Calculated properties

Q: What does ωB97M(2) with measured sublimation enthalpies give for the reaction NiCp(NO)(g) + 22/5 O2(g) → Ni(s) + 4 CO2(g) + CO(g) + 17/10 H2(g) + 1/2 N2(g) + 4/5 H2O(g) (remark: the same calculation in ωB97M-V missed its lab check)?
A: The ΔH$_{rxn}$(298 K) is -20.20 eV.